DFT results

## NiSi₂ in Fm3̄m, #225, one extra Si atom, having taken the site of one Ni, which it pushed off
LAK + defect scattering theory results
remark: not checked against measurements; the real crystal may never be dilute in its defects; less reliable, as a host atom has left its site; another form may be the real one
Δρ_0/c in the dilute limit: 27.7 μΩ cm per at.%

## gas-phase MoBr₄ + CH₃OH → MoH(CH₃O)Br₄ oxidative addition transition state, singlet path
ωB97X-D3(BJ) results
remark: spin-contaminated
imaginary-mode wavenumber (magnitude): 952 1/cm
q_Hirshfeld (first reactant fragment): 0.06 e
absolute net spin density on the first-reactant fragment: 0.30

## monoclinic O₂Zr, N_O-Al_Zr, charge +3, spin 1/2, on the O site with 3 Zr at a mean 2.09 Å, about C1 symmetry, nucleus: O with 1 Al at 1.84 Å and 3 Zr at 2.21 to 2.28 Å, 2.63 Å from the atom with the most spin
r2SCAN on HSE06 geometries results
Voronoi atomic spin population ρ: 0.013 electrons

## Al in Fm3̄m, #225, point defect Hf_Al
optB86b-vdW on r2SCAN geometries results
remark: not checked against measurements
heat of solution of Hf from bulk hafnium: -0.82 eV

## amorphous indium-gallium oxide (2:1 In:Ga), In atom (neighbours O at 2.07, 2.11, 2.15, 2.15 and 2.16 Å; nearest metal Ga at 3.03 Å; 2.21 Å from the defect) at an O vacancy (charge +2; the missing O was bonded to 4 In; nearest metals In at 2.2 Å, In at 2.4 Å, In at 2.6 Å, In at 2.7 Å and In at 3.5 Å)
HSE06 ΔSCF on r2SCAN geometries results
remark: not checked against measurements; a learned potential made the glass; without the cell's charged background, about 0.2 eV higher per unit of positive charge
In 3d core-level binding energy shift relative to the In average in the defect-free film: 0.19 eV

## monoclinic HfO₂ with a fluorinated (001) face carrying bridging fluorine at an areal density of 7.6 nm⁻², C atom (bonded to 3 H and Si; one of 3 alike) of intact adsorbed SiMe3Cl, coverage 0.95 per nm²
r2SCAN+rVV10 results
remark: one of several forms of this termination; the surface is metastable, as it has a lower form; at best metastable, as a reacted form is lower
d_C-H: 1.09 Å
d_C-Si: 1.85 Å
vertical position with respect to the top non-H surface atom prior to adsorption: 2.1 Å

## hydroxylated (0001) surface of wurtzite ZnO with 5.6 bridging OH groups per nm², I atom (in I3Sn; bonded to Sn) of the adsorbed product of the step O-H* + SnI4 → O-SnI3* + HI, coverage 0.92 per nm²
r2SCAN+rVV10 results
remark: the slab has an unscreened polarization field; the product may have lower forms
d_I-Sn: 2.69 Å
vertical position with respect to the top non-H surface atom prior to adsorption: 4.3 Å

## the gas-phase protolysis MoO2Cl2 + CH3SH → MoO2(CH3S)Cl + HCl
r2SCAN-D4//ωB97X-D3(BJ) results
remark: the same calculation in ωB97M-V missed its lab check on transition metals' reaction enthalpies
ΔH of reaction at 298 K: 17.3 kJ/mol

## amorphous multicomponent oxide with In, Ga and Zn cations in a mole ratio of 3:2:1, O atom (bonded to 1 In and 2 Ga; to 2 In and 2 Ga without the defect; 2.35 Å from the defect) at an O vacancy (charge +2; the missing O was bonded to 1 In and 2 Ga; nearest metals Ga at 1.9 Å, Ga at 2.1 Å, In at 2.1 Å, In at 3.3 Å and Ga at 3.5 Å)
HSE06 on r2SCAN geometries results
remark: such values missed their lab check; a learned potential made the glass; includes a lasting rearrangement of the glass
¹⁷O quadrupolar coupling constant C_Q: 5.00 MHz

## zinc-blende GaP in F4̄3m, #216, point defect v_P, net spin 0 μB at charge -1 and 1 μB at charge -2
r2SCAN + one-dimensional multiphonon theory with HSE06 coupling results
remark: one charge is never the lowest (negative U); such values missed their lab check badly, and real capture can be far faster
direct multiphonon electron capture cross-section at 300 K, charge state -1: 1.2e-17 cm²

## bare (001) face of tetragonal W₂N adopting the β-Mo₂N structure, ordered monolayer of the phosphonic acid C12H27O3P (R-PO(OH)2 → RPO3H* + ½ H2, R = dodecyl), 3.64 molecules per nm², 2 per cell
optB88-vdW on rev-vdW-DF2 geometries results
remark: not checked against measurements; noisy by about 0.05 eV
Φ_bare: 4.24 eV

## reaction Ti(N(CH3)2)Cp(NH)* + H* → TiCp(NH)* + HN(CH3)2* on N/Ti-terminated TiN(100)
r2SCAN+rVV10//rev-vdW-DF2 results
remark: this method puts whole depositions too far uphill
reaction energy for separately adsorbed reactants and products: 0.75 eV

## reaction Ir(MeCp)(chd)* → Ir(cyclo[CH2CHCHCHCHCH])(MeCp)* + H* on Ir(211) precovered with 1.6 (MeCp) per nm², 1.82 nm² cell, chd: 1,3-cyclohexadiene
optB88-vdW//rev-vdW-DF2 results
remark: the same calculation in rev-vdW-DF2 missed its lab check on clean surfaces' barriers
E_TS − E(gas-phase reactant): -1.91 eV

## ordered Hf₀.₅Zr₀.₅O₂ in Pc, #7, point defect Sb_Hf, net spin 1 μB at charge -4 and 0 μB at charge -5
DD-r2SCAN results
remark: one charge is never the lowest (negative U); the same atoms are lower as another defect; an unsure charge correction; such values missed their lab check
vertical electron photoionization energy of the defect in charge state -5: 2.38 eV

## atomic O on the Si-terminated C49-TiSi2(021) surface, axes a < c < b, the most weakly bound atom of an adsorbed layer of 4.9 O atoms/nm² (4 per cell), with the others left on the surface, most stable site
rev-vdW-DF2 results
remark: the real surface would probably be partly covered by its own adatoms
height of the oxygen atom over the uppermost atoms of the pristine surface: 0.58 Å
nearest-neighbor O–Si distance: 1.76 Å
nearest-neighbor O–Ti distance: 2.25 Å
r(O···O) to the closest other O in the layer: 2.73 Å
QTAIM charge of O: -1.56 e

## AlNi in Pm3̄m, #221, random substitution of aluminum by zirconium, 11.8 per 100 lattice sites, or 24% of the Al sites
DFT-PBEsol results
minimum Zr–Zr nearest-neighbor distance: 2.90 Å
minimum interatomic distance r_min for Zr-Al pairs: 2.76 Å
minimum interatomic distance r_min for Zr-Ni pairs: 2.38 Å
minimum Al–Al nearest-neighbor distance: 2.71 Å
minimum interatomic distance r_min for Al-Ni pairs: 2.25 Å
minimum Ni–Ni nearest-neighbor distance: 2.43 Å